First-principles data

TaHCp2 adsorbed on Si-terminated TaSi2(10-12) by rev-vdW-DF2 → closest Ta(ads)–Si(surf) contact 2.57 Å, minimum Ta(ads)-Ta(surf) bond distance 3.38 Å, closest H(ads)–Ta(surf) contact 2.08 Å, max. Ta-C bond length (adsorbate) 2.42 Å, max. C-C bond length (adsorbate) 1.43 Å, Ta–H bond length in the adsorbate 1.87 Å